Calculated properties

crystal, space group, system, method, remark, result
Cs2SrZn2S4, "C2/m, No. 12", "(110) face, 11.8 Å thick layer", PBEsol, -, ionisation energy 4.92 eV
Fr2AgSbCl6, "Fm-3m, No. 225", "neutral interstitial oxygen (O_i), 30 atoms per supercell, pure elements as reference", r²SCAN, -, E_form 2.61 eV
IrRhIn2, "P4/mmm, No. 123", "neutral rhodium vacancy defect (Vac_Rh), 32 atoms per supercell, pure elements as reference", HSE06, doubtful: it includes the strain energy of another functional's geometry, E_form 0.80 eV
RhPt2Zn, -, "(100)-oriented slab, ~8 Å slab cut parallel to the {110} planes of the tetragonal parent structure", PBEsol, -, net magnetization 0.00 μB/atom